DFT results

| formula | symmetry | theory | result |
|---|---|---|---|
| Be | Im-3m | r2SCAN meta-GGA | permittivity at 633 nm (ε1) 0.22; permittivity at 633 nm (ε2) 10 |
| TaCrB4 | P6/mmm | r2SCAN meta-GGA | reflectance (450 nm) 49 %; reflectance (550 nm) 55 %; reflectance (633 nm) 63 %; reflectance (650 nm) 63 % |
| SrAg2MnS4 | I-42m | r2SCAN meta-GGA | electrons per atom (filled shells, Ag 4d) 9.7; band centre from the Fermi level (filled shells, Ag 4d) -4.12 eV; electrons per atom (filled shells, Mn 3d) 5.3; band centre from the Fermi level (filled shells, Mn 3d) -2.85 eV; electrons per atom (filled shells, S 3p) 5.0; band centre from the Fermi level (filled shells, S 3p) -2.92 eV |
| Na5AmO6 | C2/m | r²SCAN shifted to the HSE06 gap+SOC | onset of direct absorption at 1 per μm 4.43 eV; theoretical onset above band gap 0.74 eV; onset of direct absorption at 10 per μm 4.80 eV; direct absorption at 589 nm 0.00 per μm; efficiency of an ideal solar cell 0.5 μm thick by direct absorption 0.1 % |